Simulation summary

Q: What does r2SCAN-D4//ωB97X-D3(BJ) give for the gas-phase dissociative ionization e⁻ + BCl2(NMe2) → BCl2 + NMe2⁺ + 2 e⁻ (remark: not checked against measurements; a ground state's spin is unsure; the ion is taken intact, though it has a lower isomer)?
A: The reaction threshold energy from thermochemistry at 0 K is 13.57 eV.

Q: What does transition-state theory on rev-vdW-DF2//r2SCAN+rVV10 give for the reaction Hf(NMe2)4 → Hf(NMe2)3* + NMe2* (Hf(NMe2)4 = tetrakis(dimethylamido)hafnium) on amorphous WO3 with 4.1 OH/nm² (model of the native oxide on W) (1.46 nm² cell, gas at 10 Pa) (remark: this method missed its lab check on sticking probabilities; a lower path may exist; one patch of a glass that a learned potential made; the product can fall back, so it assumes a further step that takes 1 s; with estimated vibrations)?
A: The lg(r_net / s⁻¹) per site, competing pathways excluded, T = 150 °C is -0.6, the lg(r_net / s⁻¹) per site, competing pathways excluded, T = 250 °C is -3.8, the lg(r_net / s⁻¹) per site, competing pathways excluded, T = 350 °C is -6.2 and the lg(r_net / s⁻¹) per site, competing pathways excluded, T = 450 °C is -7.9.

Q: What does LAK on r2SCAN geometries give for a 3C-SiC crystal (F-43m) with 1.8×10²¹ gallium atoms per cubic centimeter incorporated on 3.7% of its carbon sites (periodic array of neutral dopants, at the undoped r2SCAN lattice, no spin-orbit coupling) (remark: not checked against measurements; the valence band edge is ill-defined)?
A: The computed mean energy of the lowest minority-spin impurity band in the gap (above the valence band edge) is 0.75 eV, the computed bottom of the lowest minority-spin impurity band in the gap (above the valence band edge) is 0.31 eV, the computed top of the lowest minority-spin impurity band in the gap (above the valence band edge) is 1.81 eV, the fractional occupancy of the lowest in-gap impurity band in the minority spin channel is 95 %, the share on Ga of the lowest minority-spin impurity band in the gap is 33 % and the neighbor-atom character around Ga of the lowest in-gap impurity band in the minority-spin channel is 30 %.

Q: What does r2SCAN give for an Al-for-Ti substitution in titanium disilicide (space group Fddd, #70) (rich limits set by the pure elements or spontaneous vacancies, ignoring other compounds) (remark: not checked against measurements)?
A: The Al impurity formation energy in the Ti-rich limit, referenced to bulk Al is 3.17 eV and the Al impurity formation energy in the Si-rich limit, referenced to bulk Al is 1.59 eV.